{"compound": "SrPt2Hg3", "space_group": "No. 191", "method": "HSE06", "DOS within ~0.2 eV of EF [states/eV per atom]": 0.355}
{"compound": "BaYCuSe3", "space_group": "No. 63", "system": "-3% biaxial strain in the (001) plane", "method": "HSE06", "calculated E_gap [eV]": 1.63}
{"compound": "Mn2Hg2STe3", "space_group": "No. 160", "method": "MACE-MPA-0 (machine-learned potential)", "mean atomic volume [Å³/atom]": 32.5}
{"compound": "YAgSeS", "space_group": "No. 156", "system": "1 + 1 superlattice", "method": "PBEsol", "average high-frequency dielectric constant": 8.181, "n∞ (orientational average)": 2.860, "birefringence Δn (ne − no)": -0.054}
{"compound": "ordered Al0.25Ga0.75S", "space_group": "No. 5", "method": "EV93", "average high-frequency dielectric constant": 7.188, "n∞ (orientational average)": 2.681}
{"compound": "Sn2CN4", "space_group": "No. 41", "method": "PBEsol", "mean atomic volume [Å³/atom]": 19.0}
{"compound": "Y5ScN4", "space_group": "C2/m", "method": "PBEsol", "bulk modulus [GPa]": 105}
{"compound": "NaZr2N3", "space_group": "No. 164", "method": "r2SCAN", "highest Γ-point phonon frequency of the simulation cell [1/cm]": 666.8}
{"compound": "Cu2CdGeSe3Te", "space_group": "No. 8", "system": "-0.5% uniaxial strain along [010]", "method": "PBEsol", "remark": "without LO-TO splitting", "highest optical phonon frequency at Γ [1/cm]": 252}
{"compound": "AlPSnS", "space_group": "No. 156", "method": "PET-OMat-S+D3(BJ) (machine-learned potential)", "Voigt–Reuss–Hill shear modulus [GPa]": 24.56, "Young's modulus E in the Hill approximation [GPa]": 59.64, "C11 [GPa]": 111.4, "C12 [GPa]": 24.23, "C13 [GPa]": 11.77, "C33 [GPa]": 38.51}
{"compound": "Rb2GeF4Br2", "space_group": "I4/mmm", "method": "B3PW91", "calculated minimum direct band gap [eV]": 5.757}
{"compound": "K2CdSnS4", "space_group": "No. 121", "method": "r²SCAN+D3(BJ)-ATM", "average high-frequency dielectric constant": 4.490, "n∞ (orientational average)": 2.119, "birefringence Δn (ne − no)": 0.275}